Computed values

| compound | space group | case | functional | result |
|---|---|---|---|---|
| LiScPdNi | F-43m | - | LDA | average volume per atom 13.8 Å³/atom |
| Zr4Co3NiSi4 | No. 121 | under biaxial strain of +1.5% in the (001) plane | PBEsol+DMFT | computed band gap 0.00 eV |
| L12 CrPd3 | - | under biaxial strain of +0.8% in the (001) plane | PBEsol | computed band gap 0.00 eV |
| MnRhAs | No. 189 | 120-degree spin ordering | PBEsol | net magnetization 0.00 μB/atom |